According to HSE06+D3(BJ), C7H6ClNO4S (space group P-1) (-1% uniaxial strain along [001]) (remark: doubtful: the cell may not be fully relaxed) has a calculated direct band gap of 3.657 eV.
According to HSE06+D3, Bi3SbSeTe5 (space group Pm) (+1% biaxial strain in the (001) plane, other dimensions held) has a calculated direct band gap of 0.592 eV, an E<sub>strain</sub> of 2.204 meV/atom and an average of the two in-plane principal stresses (tension taken as positive) of 0.849 GPa.
At the rSCAN level, MgAgScSe3 (space group Cm) shows a calculated direct band gap of 2.196 eV.
At the LC-ωPBE+SOC level, Ca<sub>2</sub>AuP (space group R3m) shows a calculated direct band gap of 4.670 eV, an arithmetic mean of the Voigt and Reuss shear moduli of 18.63 GPa, a VRH-averaged elastic modulus E of 47.99 GPa, a C11 of 74.06 GPa, a C12 of 28.43 GPa and a C13 of 21.97 GPa.
At the HSE06+D3 level, Ga4Al4Se7S (space group P3m1) shows a calculated direct band gap of 2.064 eV.
According to PBEsol, zinc hexafluorotitanate (space group Fm-3m) (at a pressure of 4 GPa) has a calculated direct band gap of 4.231 eV.
At the r²SCAN level, Ba<sub>4</sub>CaTe<sub>5</sub> (space group R-3m) (+1.5% biaxial strain parallel to (0001)) shows a calculated direct band gap of 2.393 eV.
According to HSE06, Pb<sub>5</sub>Se<sub>2</sub>S<sub>2</sub>Te (space group Immm) (using the Ba<sub>5</sub>Se<sub>2</sub>S<sub>2</sub>Te cell parameters) has a calculated direct band gap of 1.101 eV.
According to LAK, monoclinic Ba<sub>2</sub>BiSbO<sub>6</sub> has a calculated direct band gap of 3.568 eV.
At the HSE06 level, copper(I) dicyanamide (space group Pnma) (at a pressure of 4 GPa) shows a calculated direct band gap of 3.804 eV.
According to GLLB-SC, TlGaSSe (space group P3m1) (uniaxial [1-100] strain of +2.25%, laterally clamped) has a calculated direct band gap of 0.731 eV.
According to HSE06, Lu2Cu2SrPbS6 (space group Amm2) (-0.75% uniaxial strain along [100]) has a calculated direct band gap of 2.698 eV, a hole effective mass (harmonic mean over directions) of 2.100 m_e, an E<sub>strain</sub> of 0.376 meV/atom and a stress along the uniaxial loading direction (positive for tension) of -0.768 GPa.